Calculated properties

According to HSE06, the Ga2Sn2Bi (100) surface (P4/mbm) (8.6 Å thick layer) has a theoretical bandgap of 0.00 eV.

According to GGA-PBEsol, Ti2TaC2N (P-3m1) has a mean atomic volume of 10.1 Å3/atom.

At the r²SCAN level, tin incorporated on the zirconium sublattice (site 4 of 4) in Zr4VCN4 (Cm) (1 in every 12 substituted) shows a ΔE_sub of 6.57 eV.

At the WC level, the ZnBi2F8 (010) surface (C2/m) (3.7 Å thick layer) shows a CBM depth below vacuum of 3.43 eV.

At the GGA-PBEsol level, the Au5Ag4Ge (101) surface (P4/mmm) (11.4 Å thick layer) shows an E_vac − E_F of 4.77 eV.

According to GGA-PBEsol, a neutral selenium interstitial in Sr3SeF3 (R-3) (28 atoms per supercell, pure elements as reference) has a defect formation enthalpy ΔH_f of -4.51 eV.

According to HSE06, the (100) surface of In4AlPSb4 (Imm2) (4.4 Å film) has a theoretical bandgap of 1.81 eV.

According to HSE06, LaPd2GaGe (P4/nmm) has a theoretical bandgap of 0.00 eV.

According to PBEsol+DMFT, the GdNi4As2 (100) surface (P4_2/mnm) (7.2 Å thick layer) has a largest local d moment surviving at long times in the paramagnet of 0.283 μ_B, an instantaneous d-shell moment (maximum over sites) of 1.023 μ_B and a quasiparticle mass renormalisation of 1.570.

According to HSE06, Y2AgGe2 (P4/mbm) has a density of electronic states g(E) within roughly 0.4 eV on either side of the Fermi level of 0.349 states/eV per atom.

According to r²SCAN, neutral antisite selenium on the lead sublattice (site 2 of 7) in Pb7Se4Te3 (Cm) (42 atoms per supercell, pure elements as reference) has a defect formation enthalpy ΔH_f of 2.46 eV.

According to GGA-PBEsol, a neutral Pd-on-Ti antisite in MgTiPd (P4/nmm) (54-atom cell, from the pure elements) (remark: doubtful) has a defect formation enthalpy ΔH_f of 0.51 eV.

According to r²SCAN+D3(BJ), a sheet of HgTeSe2 (C2/m) (2 layers) has a cleavage energy E_cl of 0.52 J m⁻².

At the HSE06 level, the K2IrCl2Br4 (001) surface (C2/m) (17.5 Å thick layer) shows an ionization potential (IP) of 6.56 eV.

At the r²SCAN+D3(BJ) level, a neutral yttrium interstitial in YRu6As4 (P-6m2) (33 atoms per supercell, pure elements as reference) (remark: doubtful: it includes the strain energy of another functional's geometry) shows a defect formation enthalpy ΔH_f of 4.88 eV.

At the HSE03 level, the BeOsSi (110) surface (I4mm) (10.5 Å thick layer) (remark: doubtful: the k-mesh, or the interpolation on it, may be too coarse) shows an E_vac − E_F of 4.62 eV.